Computed values

Crystal & Symmetry & System & Method & C$_{Q}$(⁶⁹Ga) [MHz] & EFG asymmetry parameter η & ∫(ρ↑ − ρ↓) dV over the atom's Voronoi cell [electrons] & Site-projected net spin of s character (PAW sphere) [electrons] & Atomic p spin population ρ$_{p}$ (PAW sphere) [electrons] & Integrated d spin density inside the atomic PAW sphere [electrons] \\
\hline
wurtzite gallium(III) nitride & P6$_{3}$mc, hexagonal & ($\mathrm{Li_{Ga}}$ + $\mathrm{Li_{i}}$) complex, charge 0, spin 1/2, about Cs symmetry, nucleus: Ga with 4 N at 1.91 to 1.97 Å and 1 Li at 2.62 Å, 1.97 Å from the atom with the most spin, mean of 2 alike & HSE06 & 21.4 & 0.40 & -0.005 & -0.005 & -0.008 & 0.009 \\